crystal & space group & system & method & result & experiment \\
\hline
La$_2$ZnNiO$_6$ & R$\bar{3}$, No. 148 & - & r2SCAN, of the electrons alone, at long wavelengths & refractive index n 2.849; n$_{max}$ − n$_{min}$ 0.030 & - \\
Li$_2$UO$_4$ & C2/m, No. 12 & temperature: 300 & Boltzmann equation in r2SCAN & orientation-averaged phonon thermal conductivity at room temperature from r²SCAN Boltzmann transport calculations 9.69 W/(m K); Wigner coherence term as a fraction of the total lattice thermal conductivity at room temperature (r2SCAN, Boltzmann transport) 5 % & - \\
Ta$_5$O$_{11}$ & P$\bar{4}$m2, No. 115 & - & r2SCAN+rVV10 & principal plasma energy ratio ħω_p,mid/ħω_p,max 1 & - \\
SnWO$_4$ & P2$_1$/c, No. 14 & - & r2SCAN with independent particles and HSE06's gap, at 589 nm & birefringence Δn at 589 nm for a photon energy below the direct gap 0.179; n at 589 nm (for ħω < direct E$_g$) 2.46 & - \\
PdP$_3$ & Im$\bar{3}$, No. 204 & - & r2SCAN & net magnetization 0.00 μB/atom & - \\
K$_2$GaAlTe$_4$ & I$\bar{4}$2m, No. 121 & - & r2SCAN+rVV10 & mass density 4.50 g/cm^3; signed distance to the hull of all other phases (positive above) 1 meV atom⁻¹; cohesive energy E$_c$ 3.22 eV atom⁻¹ & - \\
AlSiTe$_3$ & R$\bar{3}$, No. 148 & - & r2SCAN with independent particles and r2SCAN's gap, at long wavelengths & static birefringence Δn (IPA) 0.629; static refractive index in the independent-particle approximation 3.14 & - \\
Ra$_4$PtSe$_3$ & Pm$\bar{3}$m, No. 221 & - & derived from perturbation theory for the dielectric response (r2SCAN) & largest principal refractive index 2.39; average transverse effective charge of platinum -2.29 e & - \\
Na$_5$Bi$_4$ & Immm, No. 71 & - & r2SCAN+rVV10 & heat of formation -0.39 eV atom⁻¹ & - \\
TiCrH$_3$ & R3m, No. 160 & - & r2SCAN & net magnetization 0.00 μB/atom & - \\
Ge$_2$As$_2$Te$_5$ & P$\bar{3}$m1, No. 164 & - & r2SCAN+D4 & cell volume per atom 27.4 Å³/atom & - \\
NaPdN & P4/mmm, No. 123 & - & r2SCAN+rVV10 & cell volume per atom 15.5 Å³/atom & - \\
K$_3$ICl$_4$ & P$\bar{3}$m1, No. 164 & - & an independent-particle absorption spectrum (r2SCAN, shifted to HSE06's gap) & photon energy at which the absorption coefficient reaches 1 μm⁻¹ 4.78 eV; ε$_∞$ (IPA) 2.70; Abbe's number 24.2; spread in the absorption edge across light polarizations 0.09 eV; computed absorption onset offset E$_{onset}$ − E$_g$ 1.67 eV & - \\
YZnGa & P63mc & - & r2SCAN & cell volume per atom 19.9 Å³/atom & - \\
TaS$_3$ & P2$_1$/m, No. 11 & - & r2SCAN+rVV10 & mass density 6.14 g/cm^3; signed distance to the hull of all other phases (positive above) 8 meV atom⁻¹; cohesive energy E$_c$ 5.35 eV atom⁻¹ & TaS3 (phase not stated): density 5.959 g/cm³ (x-ray) \\
La$_2$O$_2$Se & P$\bar{3}$m1, No. 164 & temperature: 300 & r2SCAN & r2SCAN Boltzmann-transport lattice thermal conductivity κ$_l$ along the best-conducting direction at room temperature 10.60 W/(m K); r2SCAN BTE phonon thermal conductivity κ$_{ph}$ in the direction of poorest heat conduction at room temperature 8.53 W/(m K); average lattice thermal conductivity κ$_L$ at room temperature without isotope scattering (Boltzmann transport equation, r2SCAN) 10.06 W/(m K); mean fractional phonon linewidth at room temperature from r²SCAN Boltzmann transport calculations 1.7 %; Wigner coherence term as a fraction of the total lattice thermal conductivity at room temperature (r2SCAN, Boltzmann transport) 1 %; four-phonon (4ph) share of scattering among the phonons responsible for heat transport at room temperature from the Peierls–Boltzmann equation in r2SCAN 5 % & - \\